First-principles data

ThIrAl (P-62m) by isotropic Eliashberg theory in r2SCAN → isotropic Migdal–Eliashberg critical temperature 0.2 K
TaSiS (P4/nmm) by DFT-r2SCAN → total magnetic moment per atom 0.00 μ_B/atom
LaRuSi2 (P21/m) by DFT-r2SCAN → volume per atom 19.1 Å³/atom
MgReC2 (R-3m) by DFT-r2SCAN → total magnetic moment per atom 0.00 μ_B/atom
KTlCu2O2 (Imm2) by DFT-r2SCAN → electron effective mass 0.60 m_0
PbCN2 (Pnma) by r2SCAN+rVV10 → hole effective mass in the heaviest direction 2.21 m_0, splitting between the top two valence bands at the VBM 0.54 eV, minimum CB to CB+1 separation ΔE_min around the CBM 0.00 eV, minimum energy spacing between the highest and second-highest valence bands near the band edge 0.00 eV, limited DOS effective mass of electrons 0.89 m_0
KPb2 (Imma) by DFT-r2SCAN → density 6.96 g cm⁻³, crystal binding energy relative to isolated atoms 2.41 eV/atom, D(EF) 0.491 per eV per atom
K7AuC58 (P2/m) by DFT-r2SCAN → total magnetic moment per atom 0.00 μ_B/atom
Tl2O (P42/mnm) by DFT-HSE06 → calculated band gap 0.74 eV
elpasolite Cs2NaBiF6 (Fm-3m) by an optimally tuned hybrid (PBE-based, with a spin-orbit correction) → calculated direct–fundamental bandgap difference (optimally tuned hybrid functional) 0.39 eV
NaSrPt2H6 (P4/mmm) by DFT-r2SCAN → Allen-Dynes logarithmic average frequency ωln calculated with the r2SCAN functional 59.1 meV, defect-free London length λL with the r2SCAN functional 36 nm, clean-limit coherence length (r2SCAN) 78 nm, Fermi-surface variation of the superconducting energy gap Δ calculated with r2SCAN 78 %, r2SCAN-calculated λ × mean-squared phonon energy 3779 meV²
CaLa2Te4 (I-42d) by G0W0 with the Wannier-Mott model (from r2SCAN) → lowest direct excitonic transition energy from G₀W₀ and the Bethe–Salpeter equation 2.21 eV
Mo2CH (P63/mmc) by DFT-r2SCAN → volume per atom 9.6 Å³/atom
TlCu2Se2 (I4/mmm) by r2SCAN+rVV10, for the best-conducting or the mean polarisation → lowest plasmon excitation energy (polarization-averaged or polarized along the best-conducting direction) 1.42 eV
Rb2ZnGeSe4 (P21) by r2SCAN+rVV10 → formation energy per atom -0.95 eV/atom
RhPdBe2 (Fm-3m) by DFT-r2SCAN → density 8.73 g cm⁻³, energy relative to the most stable decomposition products 14 meV atom⁻¹, D(EF) 0.23 per eV per atom
Y2CBi (P63/mmc) by DFT-r2SCAN → density 7.26 g cm⁻³, energy relative to the most stable decomposition products 61 meV atom⁻¹, crystal binding energy relative to isolated atoms 5.27 eV/atom, D(EF) 0.29 per eV per atom
LaBeN2 (I-42d) by DFT-r2SCAN → total magnetic moment per atom 0.23 μ_B/atom
Si2OCl2 (C2/m) by r2SCAN+D4 → calculated Kane parameter Ep for the transition across the lowest direct bandgap 1.44 eV
CsLa2CuTeSe3 (Cmcm) by DFT-r2SCAN → density 5.41 g cm⁻³, energy relative to the most stable decomposition products -2 meV atom⁻¹, crystal binding energy relative to isolated atoms 4.55 eV/atom
BaTe (Pm-3m) by r2SCAN+rVV10 → total magnetic moment per atom 0.00 μ_B/atom
TlInS2 (Fd-3m) by r2SCAN+rVV10 → static k value 29.5 [experiment: TlInS2 (C2/c): static permittivity 16 (single crystal, along c, approximate, weakly dependent on temperature and frequency)]
PaRuB2 (Pnma) by DFT-r2SCAN → current spin polarization (I_maj − I_min)/(I_maj + I_min) -2 %, minimum directional plasma frequency 2.25 eV, maximum plasma frequency over all directions 3.45 eV, ρλ 16.2 10⁻¹⁶ Ω m², (ρλ)_min (best transport axis) 11.7 10⁻¹⁶ Ω m², worst-axis ρλ product 21.0 10⁻¹⁶ Ω m²
Rb3MoO3F3 (R3) by DFT-r2SCAN → total magnetic moment per atom 0.00 μ_B/atom